TiGeO₄ [Cmmm, orthorhombic] by HSE06 -> calculated minimum direct energy gap 2.873 eV
gallium niobate (GaNbO₄) [I4̄, tetragonal] by HSE12 -> calculated minimum direct energy gap 7.026 eV
GaIn₃YN₅ [R3m, rhombohedral] by HSE06 -> calculated minimum direct energy gap 1.233 eV
germanium ditelluride (GeTe₂) [P2₁/c, monoclinic] by HSE06+D3(BJ) -> calculated minimum direct energy gap 0.969 eV
MgGeTe2 [P63mc] by DSH -> calculated minimum direct energy gap 2.252 eV
Mg₅Be₃S₆Se₂ [P3m1, trigonal] by HSE06 -> calculated minimum direct energy gap 3.582 eV
B₄P₂AsSb [R3m, rhombohedral], at 6 GPa by N12-SX -> calculated minimum direct energy gap 2.587 eV
Al₂Te₅ [Cmc2₁, orthorhombic], under biaxial strain of +2% in the (001) plane, other dimensions fixed by mBEEF -> calculated minimum direct energy gap 1.487 eV